First-principles data

BLYP run on tetragonal AlCuNi (I4mm, no. 107) finished: density of states within about 0.2 eV of the Fermi energy = 0.452 states/eV per atom, avg. Fermi velocity vF = 6.838 10⁵ m/s
GGA-PBEsol run on cubic Al₂IrLi (Fm-3m, no. 225), keeping the LiIrGa₂ lattice finished: density of states within about 0.2 eV of the Fermi energy = 0.392 states/eV per atom, avg. Fermi velocity vF = 7.768 10⁵ m/s
GGA-PBEsol run on rhombohedral ordered W₀.₈Mo₀.₂ (R-3m, no. 166) finished: density of states within about 0.2 eV of the Fermi energy = 0.490 states/eV per atom, orientationally averaged unscreened plasma frequency = 7.767 eV, basal-plane Drude plasma energy ħω_p = 7.757 eV, ωp ∥ c = 7.788 eV, ρ × λ (directional average) = 7.697 10⁻¹⁶ Ω m², in-plane ρ0 × λ (⊥ c) = 7.703 10⁻¹⁶ Ω m²
WC run on cubic Laves phase Pd₂Sr (Fd-3m, no. 227) finished: density of states within about 0.2 eV of the Fermi energy = 0.485 states/eV per atom